ordered Ge₀.₀₆₂₅Si₀.₉₃₇₅ in Amm2, #38, point defect B_Si (site 4 of 8), site fraction 1/30 by PET-OMat-S (machine-learned potential) => substitution energy 0.6 eV
rutile-type silica, point defect F_O, site fraction 1/16 by SevenNet-0 (machine-learned potential) => substitution energy 1.5 eV
TaCo2 in Fd-3m, Au substituting for Co, 1 in 16 by PBEsol => substitution energy 1.2 eV
WRuO₄ in P-42₁m, #113, point defect P_O (next to 2 Ru and 1 W), site fraction 1/16 by LDA (remark: doubtful: it includes the strain energy of another functional's geometry) => substitution energy 4.7 eV
Hf₃CN₂ in P-3m1, #164, point defect B_C, site fraction 1/4 by PBEsol => substitution energy 1.0 eV
LaN3O6 in R3m, Sr substituting for La, 1 in 5 by MACE-MPA-0 (machine-learned potential) (remark: doubtful: it relaxed to a cell whose proportions differ from the given one's by over 8%) => substitution energy 1.3 eV
NbMoS₂Se₂ in P-6m2, #187, point defect Bi_Mo, site fraction 1/4 by SevenNet-0 (machine-learned potential) (remark: doubtful: it includes the strain energy of another functional's geometry) => substitution energy 3.4 eV
Hg2STe in R3m, Au substituting for Hg (next to 3 S and 1 Te), 1 in 14 by PET-MAD-S 1.6 (machine-learned potential) => substitution energy 0.8 eV
Sb₄SSe₃I₄ in Pm, #6, point defect Cl_Se (site 2 of 3), site fraction 1/6 by optB88-vdW => substitution energy 0.1 eV
GeSi5 in C2/m, As substituting for Ge, 1 in 6 by LDA (remark: doubtful: it includes the strain energy of another functional's geometry) => substitution energy 0.4 eV
zinc blende boron antimonide, point defect Si_B, site fraction 1/16 by r²SCAN => substitution energy 1.4 eV
TaW7N8 in Pm, Ti substituting for W (site 1 of 7), 1 in 14 by r²SCAN => substitution energy -4.4 eV
ordered Hg₀.₅Zn₀.₅S in P3m1, #156, point defect Al_Hg (site 3 of 3), site fraction 1/9 by PET-OMat-S+D3(BJ) (machine-learned potential) => substitution energy -2.3 eV
Na₂TaO₃ in C2/m, #12, point defect Ca_Na (site 2 of 3), site fraction 1/12 by PBEsol => substitution energy -0.4 eV
PtSnS in P213, Te substituting for S, 1 in 8 by PET-OMat-S (machine-learned potential) => substitution energy 0.7 eV
GaSc₂Al₃N₆ in Amm2, #38, point defect Si_N (site 4 of 6), site fraction 1/12 by PBE (remark: doubtful: it includes the strain energy of another functional's geometry) => substitution energy 6.6 eV
chalcopyrite silver thiogallate, point defect Ge_Ga, site fraction 1/8 by PBE+D3(BJ) (remark: doubtful: it includes the strain energy of another functional's geometry) => substitution energy 1.8 eV
Janus SnSSe in P3m1, Cl substituting for S, 1 in 9 by r²SCAN+D3(BJ) (remark: doubtful: it includes the strain energy of another functional's geometry) => substitution energy -0.2 eV
ordered Ge₀.₅Si₀.₅O₂ in C222₁, #20, point defect N_O (site 1 of 2), site fraction 1/16 by SevenNet-l3i5 (machine-learned potential) => substitution energy 5.0 eV
KH₂PO₃Te in Cm, #8, point defect Ge_P, site fraction 1/4 by r²SCAN => substitution energy 1.6 eV
NaAlI₄ (sodium tetraiodoaluminate) in Pnma, #62, point defect Mg_Na, site fraction 1/4 by PBEsol => substitution energy 2.2 eV
Ba₃N in P6₃/mcm, #193, point defect Y_Ba, site fraction 1/18 by BLYP => substitution energy -0.5 eV
polar orthorhombic zirconium dioxide, point defect Nb_Zr, site fraction 1/8 by PBEsol => substitution energy 3.3 eV
Mg2CdZn3O6 in P3m1, N substituting for O (site 5 of 6), 1 in 18 by SevenNet-0 (machine-learned potential) => substitution energy 4.3 eV
In₂AlAs₃ in I-4m2, #119, point defect Se_As (next to 2 Al and 2 In), site fraction 1/15 by PBEsol => substitution energy 0.2 eV
PtTe in R-3m, #166, point defect Ga_Pt, site fraction 1/14 by PET-OMat-S (machine-learned potential) => substitution energy 0.7 eV
PtPdSi₂ in P2₁/m, #11, point defect In_Si (site 1 of 2), (010) biaxial strain ε∥ = -3% (ordered-cell indexing), 1 of 16 sublattice sites by r²SCAN+D3(BJ)-ATM => substitution energy 0.4 eV
SrCuSb in P6₃/mmc, #194, point defect Sn_Sb, site fraction 1/8 by revPBE+D3(BJ) (remark: doubtful: it includes the strain energy of another functional's geometry) => substitution energy 0.8 eV
ReSi (rhenium monosilicide) in P2₁3, #198, point defect Cd_Re, site fraction 1/16 by PBE (remark: doubtful: it includes the strain energy of another functional's geometry) => substitution energy 2.3 eV
Ga4AsN3 in P-43m, Pb substituting for Ga, 1 in 16 by PBE+D3 (remark: doubtful: it includes the strain energy of another functional's geometry) => substitution energy 2.1 eV
Mg₅ZnO₆ in C2/m, #12, point defect F_O (next to 5 Mg and 1 Zn), site fraction 1/12 by SevenNet-l3i5 (machine-learned potential) => substitution energy 1.2 eV
LiAuSn₂ in P-3m1, #164, point defect In_Li, site fraction 1/9 by PET-OMat-S (machine-learned potential) => substitution energy 0.8 eV